DFT results

Calculations on BaAg4Sb2 in P42/mnm with r2SCAN yield an E_f of -0.37 eV per atom.
Calculations on LaAcCuSe4 in P21/m with r²SCAN+rVV10 yield an E_f of -1.77 eV per atom.
With r2SCAN, we obtain for AuAgZr4C2 in Amm2 an E_f of -0.71 eV per atom.
With r2SCAN, we obtain for CuCe2TlS4 in Cmcm an E_f of -1.67 eV per atom.